formula & space group & theory & result \\
\hline
CaMn₂P₄O₁₄ & P1 & r²SCAN+U & hole mass 7° off the (010) normal 3.1 m_0; hole mass 14° off the a-axis 8.4 m_0; valence-band hole effective mass at an angle of 15° to the reciprocal axis c* 16 m_0 \\
BiPd₂ & I4/mmm & DFT (r2SCAN) & resistivity × MFP, worst axis 10.3 ×10⁻¹⁶ Ω m² \\